Calculated properties

Q: What does GGA-PBEsol give for a (100) slab of FeMnCaAs₂ (I4̄m2) (thickness t = 5.7 Å)?
A: The work function Φ is 3.76 eV.

Task: estimate the HSE result for a (101̄0) slab of hexagonal Li₃P (thickness t = 7.3 Å).
Answer: ionization energy 4.04 eV